hexagonal ruthenium (No. 194) (constant hydrostatic P = −2 GPa, (0001)[1-100] shear, other σ_ij relaxed, stress and strain referenced to the state under P alone) was studied in r²SCAN, where its strain perpendicular to the slip plane at a shear strain of 17.5% equals 2.5 %.
An ordered alloy with Sb on 1 of 8 As sites in GaAs (F-43m) (neutral Ga8As7Sb cell of symmetry F-43m, in shear on (111) along [11-2], other stresses relaxed) was studied in r²SCAN, where its strain perpendicular to the slip plane at a shear strain of 21% equals 0.2 %, its strain perpendicular to the slip plane at a shear strain of 24.5% equals 0.1 %, its strain perpendicular to the slip plane at a shear strain of 28% equals -0.1 %, its strain perpendicular to the slip plane at a shear strain of 31.5% equals -0.4 %, its strain perpendicular to the slip plane at a shear strain of 35% equals -0.7 % and its strain perpendicular to the slip plane at a shear strain of 38.5% equals -1.0 %.
An ordered alloy formed by replacing 1 out of every 8 Al atoms with B in aluminum nitride (No. 186) (wurtzite phase, neutral Al7BN8 cell with P3m1 symmetry, sheared on the (10-10) plane in the [-12-10] direction, all other stresses relaxed to zero) was studied in r²SCAN, where its strain perpendicular to the slip plane at a shear strain of 1.4% equals 0.0 %, its strain perpendicular to the slip plane at a shear strain of 3.5% equals 0.1 %, its strain perpendicular to the slip plane at a shear strain of 7% equals 0.4 %, its strain perpendicular to the slip plane at a shear strain of 8.8% equals 0.7 %, its strain perpendicular to the slip plane at a shear strain of 10.5% equals 1.0 % and its strain perpendicular to the slip plane at a shear strain of 12.1% equals 1.2 %.
TiN (Fm-3m) (in shear on (110) along [001], other stresses relaxed) was studied in r²SCAN, where its strain perpendicular to the slip plane at a shear strain of 21% equals -0.5 %, its strain perpendicular to the slip plane at a shear strain of 24.5% equals -0.6 % and its strain perpendicular to the slip plane at a shear strain of 28% equals -0.8 %.
An ordered alloy with Ga on 1 of 4 In sites in InP (F-43m) (neutral In3GaP4 cell of symmetry P-43m, in shear on (111) along [11-2], other stresses relaxed) was studied in r²SCAN, where its strain perpendicular to the slip plane at a shear strain of 21% equals -0.3 %, its strain perpendicular to the slip plane at a shear strain of 24.5% equals -0.5 %, its strain perpendicular to the slip plane at a shear strain of 28% equals -0.7 %, its strain perpendicular to the slip plane at a shear strain of 31.5% equals -1.0 %, its strain perpendicular to the slip plane at a shear strain of 35% equals -1.3 % and its strain perpendicular to the slip plane at a shear strain of 38.5% equals -1.7 %.
Within r²SCAN, cubic boron arsenide (No. 216) (sheared along [11-2] on (111), cell otherwise free to relax) is found to have a strain perpendicular to the slip plane at a shear strain of 21% of 0.9 %, a strain perpendicular to the slip plane at a shear strain of 24.5% of 1.0 %, a strain perpendicular to the slip plane at a shear strain of 28% of 1.1 %, a strain perpendicular to the slip plane at a shear strain of 31.5% of 1.1 %, a strain perpendicular to the slip plane at a shear strain of 35% of 1.1 % and a strain perpendicular to the slip plane at a shear strain of 38.5% of 1.2 %.
Within r²SCAN, cubic molybdenum (No. 229) (sheared along [001] on (110), cell otherwise free to relax) is found to have a strain perpendicular to the slip plane at a shear strain of 21% of 4.1 %, a strain perpendicular to the slip plane at a shear strain of 24.5% of 5.3 %, a strain perpendicular to the slip plane at a shear strain of 28% of 6.5 %, a strain perpendicular to the slip plane at a shear strain of 31.5% of 7.8 %, a strain perpendicular to the slip plane at a shear strain of 35% of 8.9 % and a strain perpendicular to the slip plane at a shear strain of 38.5% of 10.0 %.
cubic tungsten (No. 229) (sheared along [-1-11] on (112), cell otherwise free to relax) was studied in r²SCAN, where its strain perpendicular to the slip plane at a shear strain of 19.2% equals 1.8 % and its strain perpendicular to the slip plane at a shear strain of 21% equals 2.0 %.
cubic iridium (No. 225) (constant hydrostatic P = −2 GPa, (111)[11-2] shear, other σ_ij relaxed, stress and strain referenced to the state under P alone) was studied in r²SCAN, where its strain perpendicular to the slip plane at a shear strain of 1.4% equals 0.0 %, its strain perpendicular to the slip plane at a shear strain of 3.5% equals 0.1 %, its strain perpendicular to the slip plane at a shear strain of 7% equals 0.4 % and its strain perpendicular to the slip plane at a shear strain of 10.5% equals 0.9 %.
cubic nickel monoaluminide (No. 221) ((110)[001] shear at a constant hydrostatic pressure of 8 GPa, other stress components relaxed, stress and strain relative to the hydrostatic state) was studied in r²SCAN (remark: past the first instability in r2SCAN), where its strain perpendicular to the slip plane at a shear strain of 21% equals 6.1 %, its strain perpendicular to the slip plane at a shear strain of 24.5% equals 7.7 %, its strain perpendicular to the slip plane at a shear strain of 28% equals 9.3 % and its strain perpendicular to the slip plane at a shear strain of 31.5% equals 10.8 %.
CaF2 (Fm-3m) (fluorite-type structure, in shear on (001) along [110], other stresses relaxed) was studied in r²SCAN, where its strain perpendicular to the slip plane at a shear strain of 1.4% equals 0.0 %, its strain perpendicular to the slip plane at a shear strain of 3.5% equals 0.0 %, its strain perpendicular to the slip plane at a shear strain of 7% equals 0.1 %, its strain perpendicular to the slip plane at a shear strain of 10.5% equals 0.2 %, its strain perpendicular to the slip plane at a shear strain of 14% equals 0.3 % and its strain perpendicular to the slip plane at a shear strain of 17.5% equals 0.5 %.
Within r²SCAN, cubic silicon (No. 227) ((111)[11-2] shear at a constant hydrostatic pressure of 4 GPa, other stress components relaxed, stress and strain relative to the hydrostatic state) is found to have a strain perpendicular to the slip plane at a shear strain of 1.4% of 0.0 %, a strain perpendicular to the slip plane at a shear strain of 3.5% of 0.0 %, a strain perpendicular to the slip plane at a shear strain of 7% of 0.1 %, a strain perpendicular to the slip plane at a shear strain of 10.5% of 0.1 %, a strain perpendicular to the slip plane at a shear strain of 14% of 0.1 % and a strain perpendicular to the slip plane at a shear strain of 17.5% of 0.1 %.
Within r²SCAN, cubic niobium (No. 229) (sheared along [1-11] on (110), cell otherwise free to relax) (remark: the structure may change to another form before the highest stress) is found to have a strain perpendicular to the slip plane at a shear strain of 2.4% of -1.2 %, a strain perpendicular to the slip plane at a shear strain of 3.5% of -1.3 %, a strain perpendicular to the slip plane at a shear strain of 5.2% of -1.1 %, a strain perpendicular to the slip plane at a shear strain of 7% of -0.6 %, a strain perpendicular to the slip plane at a shear strain of 10.5% of -0.1 % and a strain perpendicular to the slip plane at a shear strain of 14% of 0.4 %.
GaN (P63mc) (wurtzite structure, in shear on (11-22) along [11-2-3], other stresses relaxed) was studied in r²SCAN, where its strain perpendicular to the slip plane at a shear strain of 21% equals 2.0 %, its strain perpendicular to the slip plane at a shear strain of 23.2% equals 2.3 %, its strain perpendicular to the slip plane at a shear strain of 24.5% equals 2.4 %, its strain perpendicular to the slip plane at a shear strain of 26.2% equals 2.4 % and its strain perpendicular to the slip plane at a shear strain of 28% equals 2.0 %.
TaAl3 (I4/mmm) (D022 structure, in shear on (010) along [100], other stresses relaxed) was studied in r²SCAN, where its strain perpendicular to the slip plane at a shear strain of 21% equals 5.4 %, its strain perpendicular to the slip plane at a shear strain of 24.5% equals 7.6 %, its strain perpendicular to the slip plane at a shear strain of 28% equals 9.9 % and its strain perpendicular to the slip plane at a shear strain of 31.5% equals 12.7 %.
C (Fd-3m) (in shear on (001) along [110], other stresses relaxed) was studied in r²SCAN (remark: past the first instability in r2SCAN), where its strain perpendicular to the slip plane at a shear strain of 21% equals 3.6 %, its strain perpendicular to the slip plane at a shear strain of 21.5% equals 3.8 %, its strain perpendicular to the slip plane at a shear strain of 21.9% equals 4.0 % and its strain perpendicular to the slip plane at a shear strain of 22.3% equals 4.1 %.